{"formula": "Au4Mg4Sc3", "sg": "Immm, orthorhombic", "xc": "r²SCAN", "bare intraband plasma frequency ħω_p [eV]": 3.85, "lowest bare plasma energy over all polarisations [eV]": 3.00, "position of the lowest plasmon resonance [eV]": 11.02, "−ε′/ε″ (633 nm)": 0.64, "αs (opaque sample) [%]": 34, "daylight transmission at 10 nm thickness [%]": 31}
{"formula": "CoMg3Y3", "sg": "Fd-3m, cubic", "xc": "r²SCAN", "bare intraband plasma frequency ħω_p [eV]": 2.16, "position of the lowest plasmon resonance [eV]": 12.09, "−ε′/ε″ (633 nm)": 0.62, "αs (opaque sample) [%]": 33, "daylight transmission at 10 nm thickness [%]": 31, "mean interband ε″ (800–2500 nm)": 44}
{"formula": "Hf3Nb2In3", "sg": "Immm", "xc": "r²SCAN", "bare intraband plasma frequency ħω_p [eV]": 2.70, "lowest bare plasma energy over all polarisations [eV]": 2.47, "position of the lowest plasmon resonance [eV]": 15.60, "αs (opaque sample) [%]": 42, "daylight transmission at 10 nm thickness [%]": 18, "hyperbolic spectral bandwidth Δ(ħω) [eV]": 0.00}
{"formula": "ZnAu3Mg4", "sg": "P4/mmm, tetragonal", "xc": "r²SCAN", "bare intraband plasma frequency ħω_p [eV]": 8.25, "lowest bare plasma energy over all polarisations [eV]": 7.99, "position of the lowest plasmon resonance [eV]": 8.52, "−ε′/ε″ (633 nm)": 2.7, "αs (opaque sample) [%]": 13, "daylight transmission at 10 nm thickness [%]": 23}
{"formula": "HfZrZn2", "sg": "Fm-3m", "xc": "r²SCAN", "bare intraband plasma frequency ħω_p [eV]": 2.27, "position of the lowest plasmon resonance [eV]": 15.69, "αs (opaque sample) [%]": 44, "daylight transmission at 10 nm thickness [%]": 17, "mean interband ε″ (800–2500 nm)": 32}
{"formula": "AuCo2Zr2", "sg": "P4/mbm, tetragonal", "xc": "r²SCAN", "bare intraband plasma frequency ħω_p [eV]": 3.15, "lowest bare plasma energy over all polarisations [eV]": 2.95, "position of the lowest plasmon resonance [eV]": 13.92, "αs (opaque sample) [%]": 44, "daylight transmission at 10 nm thickness [%]": 18, "hyperbolic spectral bandwidth Δ(ħω) [eV]": 0.00}
{"formula": "SnIn2Mg", "sg": "P4mm, tetragonal", "xc": "r²SCAN", "bare intraband plasma frequency ħω_p [eV]": 8.30, "lowest bare plasma energy over all polarisations [eV]": 7.85, "position of the lowest plasmon resonance [eV]": 11.83, "−ε′/ε″ (633 nm)": 1.8, "αs (opaque sample) [%]": 13, "daylight transmission at 10 nm thickness [%]": 13}
{"formula": "Al2Ni3Fe3", "sg": "Pmmm, orthorhombic", "xc": "r²SCAN", "bare intraband plasma frequency ħω_p [eV]": 5.23, "lowest bare plasma energy over all polarisations [eV]": 4.87, "position of the lowest plasmon resonance [eV]": 16.82, "−ε′/ε″ (633 nm)": 0.10, "αs (opaque sample) [%]": 39, "daylight transmission at 10 nm thickness [%]": 27}